First-principles data

Formula  Symmetry  Case  Theory  Remark  Result
C₄SiTi₂W  No. 6  neutral tungsten vacancy (site 2 of 2), 32 atoms per supercell  AM05  -  density of states within about 0.4 eV of the Fermi energy 0.281 states/eV per atom
Br₂F₃Tl₅  No. 12  chlorine incorporated on the fluorine sublattice (4-fold site), 1/9 substitution  PBEsol  -  lattice parameter b 4.294 Å; c-axis length 10.22 Å; average bond length at the dopant site (4 nearest neighbors) 3.010 Å; relative change in mean atomic volume -0.264 %
ordered Cd₀.₈Hg₀.₂S₀.₈Se₀.₂  No. 1  arsenic incorporated on the sulfur sublattice (site 4 of 4), 1/12 substitution  HSE06  doubtful: it includes the strain energy of another functional's geometry  ΔE_sub 2.22 eV
Co₉NbTaW  No. 5  vanadium incorporated on the niobium sublattice, 1/4 substitution  PET-OMat-S (machine-learned potential)  -  ΔE_sub 0.06 eV